formula, space group, theory, result
In2PCl, #187, rev-vdW-DF2, lattice constant a 4.182 Å; lattice constant c 17.84 Å; density 3.640 g/cm³; mean distance to the nearest neighbour 2.666 Å; shortest distance from In to its first shell of neighbours 2.487 Å; longest distance from In to its first shell of neighbours 2.846 Å
YCo2NiO6, Cmcm, PBE+U, lattice constant a 7.725 Å; lattice constant b 10.25 Å; lattice constant c 5.823 Å